We ran r²SCAN with HSE06 band edges on Dy on Zr's site in Zr3O3N2 (Cmcm) (site 4c at 0 0.19 0.25, in the growth that favours it most) (remark: further charges may be stable) and found that its formation energy for E$_{F}$ in the middle of the band gap is 1.35 eV.
We ran DFT-HSE06 on Mg on the Hf site (Mg$_{Hf}$) in ferroelectric orthorhombic hafnium(IV) oxide (remark: the host may rearrange around Mg_Hf(+1); the host may rearrange around Mg_Hf(0)) and found that its donor level (+/0) above E$_{v}$ is 0.76 eV and its donor ionization energy (+/0) is 5.32 eV.
We ran DFT-r2SCAN on the (110) surface plane of FeGa$_{5}$ (I4/mcm, no. 140) (terminated by Ga over FeGa and, on the other side, terminated by 2 Ga over Ga) and found that its surface energy averaged over both terminations is 0.84 J/m^2 and its mean surface stress (f$_{xx}$ + f$_{yy}$)/2 (tension positive) is 1.0 N/m.
When Cl on the O site (Cl$_{O}$) in AgCuO$_{2}$ (C2/m, no. 12) is calculated with r²SCAN with HSE06 band edges, the ZPL (h⁺ capture at q = 0) is 0.55 eV, the E$_{rel}$ (h⁺ capture at q = 0) is 0.09 eV, the luminescence peak if a centre of charge 0 captures a hole radiatively is 0.46 eV and the photoluminescence linewidth at 300 K for recombination of a valence-band hole with the defect in charge state 0 is 0.16 eV.
When the (011) surface plane of Rb$_{2}$AgNbS$_{4}$ (Fddd, no. 70) (terminated by Rb over S) is calculated with r²SCAN+rVV10, the Rb surface-atom displacement along the outward normal, referenced to the slab center is -0.22 Å.
We ran r²SCAN+rVV10 with HSE06 band edges on Fe on the Cd site (Fe$_{Cd}$) in ordered Hg$_{0.25}$Cd$_{0.75}$Te (I$\bar{4}$2m, no. 121) (site 2b at 0 0 0.5) and found that its ZPL position for electron capture by a center of charge +1 is 0.81 eV, its reorganisation energy λ for electron capture by a centre of charge +1 is 0.12 eV, its PL band maximum ħω_max for radiative capture of a CBM electron in charge state +1 is 0.69 eV and its emission bandwidth at 300 K for electron capture by a center of charge +1 is 0.18 eV.
When As on the S site (As$_{S}$) in Tl$_{3}$SbS$_{3}$ (R3m, no. 160) (in the growth that favours it most) is calculated with r²SCAN+rVV10 with HSE06 band edges (remark: further charges may be stable), the formation energy for E$_{F}$ in the middle of the band gap is 0.94 eV.
We ran r²SCAN+rVV10 with HSE06 band edges on Sr on the In site (Sr$_{In}$) in zinc-blende indium monophosphide and found that its acceptor ionization energy (0/-) is 0.47 eV and its acceptor level (0/-) below E$_{c}$ is 0.95 eV.